Simulation summary

Calculations on Hg2Sn5Se3Te4 (space group Imm2) with PBEsol yield a density of states within about 0.4 eV of the Fermi energy of 0.370 states/eV per atom.

With PBE+U, we obtain for CrCaOF4 (space group Fdd2) an average volume per atom of 14.8 Å³ per atom.

Calculations on Sn2Ag2La (space group I4/mmm) with PET-OMat-S (machine-learned potential) yield a c44 of 17.01 GPa, a ν_VRH of 0.358, a polycrystalline longitudinal elastic wave velocity v_l of 3.406 km/s, a transverse acoustic velocity v_T in polycrystalline form of 1.603 km/s and a Debye characteristic temperature from elastic data of 183.5 K.

Calculations on Fe2S3 (space group R-3c) with PBEsol yield a density of states within about 0.2 eV of the Fermi energy of 0.601 states/eV per atom.

With mTASK, we obtain for gamma''-Ni3Nb (space group I4/mmm) (+2% strain along [001], no Poisson relaxation) a density of states within about 0.2 eV of the Fermi energy of 0.377 states/eV per atom and a Fermi velocity averaged over the Fermi surface of 4.436 10⁵ m/s.

With r2SCAN, we obtain for SnCd3Te4 (space group Pm-3m) (+0.75% [110]/[001] shear strain) a mean nearest-neighbour (NN) spacing of 3.071 Å, a shortest Cd nearest-neighbour distance of 3.071 Å and a longest Cd–X distance (X = first-shell neighbor) of 3.071 Å.

With AM05, we obtain for Li2CsCl3 (space group P-4m2) a calculated minimum direct band gap of 5.521 eV.

Calculations on Ga2La (space group P6/mmm) (ε_[1-100] = +1%, uniaxial) with r2SCAN yield a lowest optical phonon frequency at Γ (imaginary shown as negative) of 58.86 cm^-1.

With HSE06, we obtain for CrV4 (space group R-3m) a density of states within about 0.2 eV of the Fermi energy of 0.914 states/eV per atom.

Calculations on Zn4Au4Sr5BaAs8 (space group C2/m) (pressurized to 0.5 GPa) with r2SCAN yield an average volume per atom of 24.2 Å³ per atom.

With PBEsol, we obtain for Mo3VB4 (space group Cmc2_1) (50% unlike-species pairs, Cmc21 ordering) a formation energy per atom of -0.63 eV atom⁻¹.

Calculations on Al3Ti6C2N (space group P6_322) ((0001) in-plane biaxial strain of -1.5%) with PBEsol yield an average volume per atom of 13.1 Å³ per atom.

Calculations on GeSnSeTe (space group P6_3mc) with vdW-DF yield an average electron effective mass of 0.30 m_0.

Calculations on HfMgN2 (space group I4_1/amd) with RPA@r²SCAN yield a formation energy per atom of -1.60 eV atom⁻¹.

With r2SCAN, we obtain for FeRu6Zn (space group P4/mmm) an average volume per atom of 13.2 Å³ per atom.

Calculations on Al2NP (space group R3m) with r²SCAN+D3(BJ) yield a unit-cell parameter a of 3.442 Å, a c-axis length of 17.30 Å, a density of 2.776 g/cm^3, a mean nearest-neighbour (NN) spacing of 2.018 Å, a shortest N nearest-neighbour distance of 1.891 Å and a longest N–X distance (X = first-shell neighbor) of 2.055 Å.

Calculations on FeRuP2 (space group P2_1/m) ((001) in-plane biaxial strain of +0.5%) with PBEsol+DMFT yield a largest lasting magnetic moment of any d shell in the paramagnetic regime of 0.296 μB, a largest instantaneous d-shell magnetic moment of 1.647 μB and a m*/m_band of 1.404.

With EAM (force field), we obtain for CuNi3Fe2 (space group P4/mmm) an arithmetic mean of the Voigt and Reuss shear moduli of 60.11 GPa, a Young's modulus (Voigt–Reuss–Hill average) of 157.7 GPa, a c11 of 258.2 GPa, a c12 of 41.18 GPa, a c13 of 120.3 GPa and a c33 of 173.2 GPa.

Calculations on K4RbCsBr6 (space group C2/m) with PET-OMat-S (machine-learned potential) yield a formation energy per atom of -1.87 eV atom⁻¹.

With MACE-MPA-0 (machine-learned potential), we obtain for Cr9Hf2Sc (space group R-3m) a lowest optical phonon frequency at Γ (imaginary shown as negative) of 100.8 cm^-1.

With HSE06+D3, we obtain for Al2GaSe3 (space group C2/m) a density of 3.907 g/cm^3, a mean nearest-neighbour (NN) spacing of 2.435 Å, a unit-cell parameter a of 17.14 Å, a cell length b of 3.744 Å, a c-axis length of 9.946 Å and a lattice parameter β (conventional cell) of 106.1 deg.

With r2SCAN, we obtain for FePt2Si (space group Fmmm) a density of states within about 0.2 eV of the Fermi energy of 0.378 states/eV per atom, a spin polarization near E_F of -27.13 % and a maximum atom-resolved spin moment of 2.843 μB.

With PBEsol, we obtain for LiS8 (space group Cm) (pressurized to 1.5 GPa) a density of states within about 0.2 eV of the Fermi energy of 0.197 states/eV per atom.

Calculations on CoFeMn2 (space group Amm2) ((001) in-plane biaxial strain of +0.5%) with r2SCAN yield an average volume per atom of 10.2 Å³ per atom.